Computed values

- CdY4Se7 (Cm), on the lattice of MgY4Se7: DFT (r2SCAN) (remark: without LO-TO splitting) highest zone-center phonon frequency 227 cm-1
- CuGa3As2Te2 (P-4m2): DFT (LDA) (remark: without LO-TO splitting) highest zone-center phonon frequency 260 cm-1
- Ba2MgTe2I2 (I4/mmm): SevenNet-0 (machine-learned potential) (remark: without LO-TO splitting) highest zone-center phonon frequency 241 cm-1
- In3AlAs2Sb2 (Cmm2), +0.5% uniaxial strain along [010]: DFT (PBEsol) (remark: without LO-TO splitting) highest zone-center phonon frequency 307 cm-1
- NaGeO₆I (P312), -1% biaxial strain in the (0001) plane: hybrid DFT (HSE06) (remark: without LO-TO splitting) highest zone-center phonon frequency 750 cm-1
- CdHgSe₂ (Cm): DFT (r2SCAN) (remark: without LO-TO splitting) highest zone-center phonon frequency 181 cm-1
- Ba₃Au₂Zn₂As₄ (P-3m1), +3% uniaxial strain along [1-100]: BEEF-vdW (remark: without LO-TO splitting) highest zone-center phonon frequency 192 cm-1
- In₃AlP₄ (I-42m), -1.6% biaxial strain in the (100) plane: DFT (PBEsol) (remark: without LO-TO splitting) highest zone-center phonon frequency 421 cm-1
- TiTa4 (R-3m): DFT (PBEsol) (remark: without LO-TO splitting) highest zone-center phonon frequency 192 cm-1
- Ta₂NbCN₂ (Ama2): DFT (PBEsol) (remark: without LO-TO splitting) highest zone-center phonon frequency 740 cm-1
- Sn₂CuIn (P4/mmm): DFT (PBEsol) (remark: without LO-TO splitting) highest zone-center phonon frequency 134 cm-1
- In3Se2S2 (C2/m), -4.5% biaxial strain in the (001) plane, other dimensions held: DFT (r2SCAN) (remark: without LO-TO splitting) highest zone-center phonon frequency 270 cm-1
- Fe6Co4NiPt (C2/m): DFT (r2SCAN) (remark: doubtful: it relaxed to a cell whose proportions differ from the given one's by over 8%; without LO-TO splitting) highest zone-center phonon frequency 309 cm-1
- BaCo2Ge2 (I4/mmm): hybrid DFT (HSE06) (remark: without LO-TO splitting) highest zone-center phonon frequency 313 cm-1
- HfTiInAl (P4mm): PET-OMat-S (machine-learned potential) (remark: without LO-TO splitting) highest zone-center phonon frequency 305 cm-1
- InGa2N2As (Imm2): DFT (PBEsol) (remark: without LO-TO splitting) highest zone-center phonon frequency 526 cm-1